We ran MS2 on YMgAl (Imma) and found that its density of states N(E) averaged over approximately E_F ± 0.2 eV is 0.740 states/eV per atom.
We ran LDA on Ca2PtPd (Fm-3m) and found that its density of states N(E) averaged over approximately E_F ± 0.2 eV is 0.237 states/eV per atom and its mean Fermi speed is 5.338 10⁵ m/s.